Simulation summary

## Sr2CuGe2Si (Fmmm)
r2SCAN meta-GGA results
average imaginary part of the interband relative permittivity (800–2500 nm): 13